DFT results

## L12 Rh3Ti
PBEsol results
average DOS within approximately ±0.2 eV of the Fermi level: 0.931 states/eV per atom
mean Fermi velocity ⟨vF⟩: 4.037 10⁵ m/s

## Mg2Y2LuIn [P-3m1], -0.75% biaxial strain in the (0001) plane
BLYP results
average DOS within approximately ±0.2 eV of the Fermi level: 0.854 states/eV per atom
elastic strain energy: 1.152 meV per atom
direction-averaged in-plane stress σip (positive for tension): -0.899 GPa

## B2CHf3 [I4/mmm, #139]
WC results
average DOS within approximately ±0.2 eV of the Fermi level: 0.420 states/eV per atom

## HfNZr2 [Immm, #71]
r2SCAN results
average DOS within approximately ±0.2 eV of the Fermi level: 0.470 states/eV per atom
mean Fermi velocity ⟨vF⟩: 4.114 10⁵ m/s